DFT results

DFT (r2SCAN) run on Au2CuSi (Imm2) finished: unscreened free-electron (Drude) plasma energy = 5.25 eV, smallest eigenvalue of the unscreened plasma frequency tensor = 4.42 eV, Q_LSP (−ε′/ε″) at 633 nm = 0.14, solar absorptance of an opaque sample = 35 %, VLT (10 nm film) = 20 %, hyperbolic spectral bandwidth Δ(ħω) = 0.00 eV
DFT (r2SCAN) run on SrRuPF (P4/nmm) finished: unscreened free-electron (Drude) plasma energy = 2.60 eV, smallest eigenvalue of the unscreened plasma frequency tensor = 0.12 eV, lowest plasmon energy = 4.41 eV, width of the transparent region above the plasmon frequency = 0.00 eV, solar absorptance of an opaque sample = 65 %, VLT (10 nm film) = 32 %
DFT (r2SCAN) run on MgRh2B2 (Fddd) finished: unscreened free-electron (Drude) plasma energy = 1.77 eV, smallest eigenvalue of the unscreened plasma frequency tensor = 1.03 eV, lowest plasmon energy = 15.26 eV, solar absorptance of an opaque sample = 50 %, VLT (10 nm film) = 28 %, hyperbolic spectral bandwidth Δ(ħω) = 0.21 eV
DFT (r2SCAN) run on SrMg2Ag3 (Cmcm) finished: unscreened free-electron (Drude) plasma energy = 4.46 eV, smallest eigenvalue of the unscreened plasma frequency tensor = 3.84 eV, lowest plasmon energy = 8.03 eV, Q_LSP (−ε′/ε″) at 633 nm = 1.7, solar absorptance of an opaque sample = 22 %, VLT (10 nm film) = 39 %